Computed values

crystal & symmetry & system & method & computed direct band gap [eV] \\
\hline
monoclinic Mo$_2$S$_3$Te & Cm & 2D slab, number of layers: 2 & HSE06@PBE & 1.832 \\